{"compound": "Si(100)-(2×1), with one F on each dimer atom", "system": "etch step (*Si)2(*SiF)SiF → the surface without it + SiF2(g) (SiF2 leaving, with its neighbour's F), 1.18 nm² cell", "method": "RPBE//r2SCAN+rVV10", "remark": "r2SCAN+rVV10 missed its lab check on barriers; for the first to leave a perfect terrace; the products lie above the transition state; the saddle covers only part of the step", "activation energy [eV]": 1.92}
{"compound": "methyl-terminated amorphous SiO2 with residual OH (2.8 Si-CH3 and 1.4 OH per nm²), a model of SiOCH", "system": "reaction O-H* + Ru(C6H6)(chd) → O-Ru(chd)(C6H6·H)* (Ru(C6H6)(chd) = (benzene)(1,3-cyclohexadiene)ruthenium), 1.45 nm² periodic slab model", "method": "ωB97M-V//r2SCAN+rVV10", "remark": "r2SCAN+rVV10 missed its lab check on barriers; a higher saddle may lie on the way; a lower path may exist; one patch of a glass that a learned potential made; the slab may have a lower form", "activation barrier from the adsorbed state [eV]": 2.01, "saddle-point energy relative to the isolated reactants [eV]": 1.10}